Simulation summary

PBEsol + Landauer transport gives the asymmetric 40.5° grain boundary (5 -14 3)/(-5 -13 6) (Σ23) in CsCl-type IrAl (remark: the same calculation in r2SCAN missed its lab check on pure metals' clean boundaries; a form of nearly equal energy has another resistance; may not be converged) a specific resistance of 7.04 fΩ m², a mean electron reflection probability (incident from the (5 -14 3) grain) of 69.5 %, a mean electron reflection probability (incident from the (-5 -13 6) grain) of 69.9 % and a Landauer conductance per area of 0.09894 ×10¹⁵ S/m².

rev-vdW-DF2 predicts that the reaction EtCpH* → (EtCp)* + H* on Ni-terminated δ-Ni2Si(100) (axes b < a < c) (EtCpH: 1-ethylcyclopentadiene) (remark: this method missed its lab check) has an activation barrier from the adsorbed reactant of 0.83 eV and an energy of the transition state relative to the gas-phase reactant of -1.40 eV.